First-principles data

HSE06 predicts that an O vacancy near the interface of amorphous Al2O3 on ZnO(11-20) (5.3 Å into the amorphous Al2O3 from interface 1, at a site bonded to 3 Al) (remark: one site in one model; one charge is only metastable; not converged with the cell's size; this method missed its lab check) has an ε(+1/0) − E_VBM, ZnO of 2.66 eV, a thermodynamic transition level (+1/0), energy below the conduction band edge of ZnO of -0.14 eV, a +1/0 CTL referenced to the VBM of amorphous Al2O3 of 2.74 eV and an E_C − E_t (+1/0, a-Al2O3) of 2.70 eV.